Calculated properties

r²SCAN+rVV10//rev-vdW-DF2 gives the CH2CHC* → CHCHC* + H* step on the (101) face of Al/Cu-terminated θ-CuAl2 (remark: the same calculation in rev-vdW-DF2 missed its lab check; the surface itself rearranges) an intrinsic activation energy of the surface step, from the adsorbed reactant of 1.23 eV. r²SCAN on HSE06 geometries predicts that a silicon–lanthanum defect pair (Si_Hf–La_Hf) in o-hafnium oxide [Pca2_1] (0 charge state, S = 1/2, symmetry close to C1) (remark: a lower, rearranged state exists; the electron may be partly the host's own) has a total spin population on the Hf atoms of -0.02 electrons, a total spin population on the La atoms of 0.01 electrons, a total spin population on the O atoms of 1.01 electrons and a total spin population on the Si atoms of 0.00 electrons. rev-vdW-DF2 predicts that the band of the Ru-C stretch of CH2 bonded to C and Ru (mixed with the skeletal bend at C bonded to three C and Ru; the lower in wavenumber of 2 such; one mode per cell) at the reacting site after the step Ru(dmbd)(CO)3 → Ru(dmbd)(CO)2* + CO* (dmbd = 2,3-dimethylbutadiene) on bare Al(111) (1.1 nm² cell) (remark: not checked against measurements; the product may have lower forms) has an infrared intensity per cell for polarization perpendicular to the surface of 0.0 km/mol. LAK on r²SCAN geometries gives a Zn atom (bonded to 4 O; to 5 O without the defect; 2.59 Å from the defect) at an O vacancy holding one H (charge -1; as H on metal; the missing O was bonded to 1 Ga and 3 Zn; nearest metals Ga at 1.8 Å, Zn at 2.0 Å, Zn at 2.0 Å, Zn at 2.6 Å and In at 3.3 Å) in amorphous oxide with a metal composition of In:Ga:Zn = 1:3:6 (remark: such values missed their lab check; a learned potential made the glass; it may ionize in a larger cell; metals trap two of the electrons, and in HSE06 such forms are almost never as stable as charge +1) a ⁶⁷Zn quadrupolar coupling constant C_Q of 17.2 MHz. LAK on r²SCAN geometries gives an O atom (bonded to 2 In and 2 Ga; 3.34 Å from the defect) at an O vacancy (charge 0; the missing O was bonded to 1 In, 1 Ga and 1 Zn; nearest metals Ga at 1.6 Å, Zn at 1.6 Å, In at 1.9 Å, Ga at 3.5 Å and Ga at 3.6 Å) in amorphous InGaZnO4 quenched at 3 K/ps (remark: such values missed their lab check; a learned potential made the glass) a ¹⁷O quadrupole coupling constant (C_Q) of 2.15 MHz. ωB97M-V/SMD//B3LYP-D4 with no outer waters predicts that [CrO2(OH)2](aq) + C4H6O6(aq) = [CrO2(C4H5O6)(OH)](aq) + H2O (ligand, in any protonation state: L-tartrate) (remark: not checked against measurements, and ωB97M-V/SMD's mean absolute error on binding constants is 9.3 log units) has a log10 equilibrium constant (25 °C) of -1.7 and a standard reaction Gibbs energy at 25 °C of 9.5 kJ mol⁻¹. r²SCAN+rVV10 gives BaZrO3 perovskite (2 Y_Zr + 1 O vacancy per 8 f.u.) (lowest-energy ordering among those sampled, stress-free, SG Pmm2, pseudocubic lattice parameters ordered a ≤ b ≤ c) (remark: not checked against measurements; the cell is polar, so this may be a frozen ferroelectric's response; includes local shifts around the defects) an ionic polarisation using formal charges of 2.2 μC cm⁻². TASK on r²SCAN geometries gives β-Ga2O3 (C2/m) with Bi on 1.67% of the Ga sites (6.3×10²⁰ cm⁻³) (periodic array of neutral dopants, site beside 6 O, at the undoped r2SCAN lattice, no spin-orbit coupling) (remark: not checked against measurements) a scattering potential of the dopant for conduction electrons (product of cell volume and r.m.s. matrix element, wave vector change 0.56 Å⁻¹, 0.92 eV from the band edge) of 99 eV Å³. r²SCAN ΔSCF predicts that an O atom (bonded to 1 H at 0.99 Å, 1 Ti at 2.04 Å and 2 Hf at 2.25 to 2.51 Å; bonded to the added H; 2.2 Å into the monoclinic HfO2(010) from the electrode's outer plane) at interstitial H (2.1 Å into the monoclinic HfO2(010) from the electrode's outer plane) in a stack of monoclinic HfO2(010) between TiN(001) electrodes with 7.5 more O per nm² (remark: atoms' shifts narrowly missed their lab check; one small model of the interface; the shift's zero is unsure by a few tenths of an eV) has an O 1s XPS chemical shift relative to the average binding energy 3–5.5 Å from the metal electrode in defect-free monoclinic HfO2(010) of 0.54 eV. HSE06 on r²SCAN+rVV10 geometries gives polar orthorhombic (Pca21) HfO2 with Mg on 6.25% of the cation sites and compensating vacancies on 3.12% of the O sites ((111) film at +2% biaxial strain, one quasi-random Hf30Mg2O62 cell, lowest unconstrained path found for polarization reversal in 32 formula units) (remark: not checked against measurements) a polarization switching barrier of 23.7 meV per formula unit. HSE06 on r²SCAN geometries gives a Zn atom (bonded to 5 O; 3.71 Å from the defect) at an O vacancy holding one H (charge -1; as H on metal; the missing O was bonded to 4 In; nearest metals In at 1.9 Å, In at 2.0 Å, In at 2.3 Å, In at 2.9 Å and Zn at 3.7 Å) in amorphous indium zinc oxide with an atomic In:Zn ratio of 5:1 (remark: such values missed their lab check; a learned potential made the glass; it may ionize in a larger cell; metals trap two of the electrons, and in HSE06 such forms are almost never as stable as charge +1; the sign means little, as η is near 1) a ⁶⁷Zn quadrupolar coupling constant C_Q of 17.2 MHz. DD-RSH-CAM predicts that an iridium atom occupying a zinc lattice site (Ir_Zn) in sphalerite (zinc sulfide) (remark: a charge may not be stable) has a minimum stable charge q_min of -2 e. HSE06 ΔSCF on r²SCAN+rVV10 geometries predicts that a C atom (in a molecule with no bond to the surface; bonded to 2 O and C) of intact adsorbed EtCOOH on β-Si3N4(0001) termination carrying 6.0 NH2 + 6.0 NH per nm² (coverage = 0.67/nm2) (remark: not checked against measurements; less sure, as electrons probably drifted into a level that the hole pulls down) has a C 1s chemical shift relative to C bonded to 2 O and C in gas-phase EtCOOH of -2.27 eV. HSE06 ΔSCF on r²SCAN+rVV10 geometries predicts that an O atom (bonded to H and C, and to Y of the surface) of intact adsorbed HCOOH on pristine bixbyite-type Y2O3(111) (coverage = 0.52/nm2) (remark: its lab check passed, but had no case like this; at best metastable, as a reacted form is lower) has a BE(O 1s) relative to E_vac of the surface prior to adsorption (single-line experimental calibration) of 537.44 eV and an O 1s core-level shift with respect to the substrate line of 3.69 eV. r²SCAN+rVV10 gives a slab model of the monoclinic Hf0.5Zr0.5O2 (001) surface (P21/c, free-standing, 6 cation layers) (Hf and Zr in alternate planes, 2×1 cell, bare, doped with 2 Ga for Hf and 1 O vacancy per 53 Å² cell, dopants in the outermost cation layer at the face with the lower vacuum level before doping) (remark: not checked against measurements; the k-mesh can miss a band edge) an IE at the face with the higher vacuum level in the undoped film of 7.87 eV, an IP at the lower-vacuum-level face (pre-doping) of 7.88 eV, an EA at the face with the higher vacuum level prior to doping of 3.72 eV, a χ at the face whose vacuum level was lower before doping of 3.73 eV and a calculated VBM–CBM gap (counting any surface states) of 4.2 eV. ωB97X-D3(BJ) predicts that gaseous Pt(NH2)Cl(CO)2 has a μ of 4.24 D.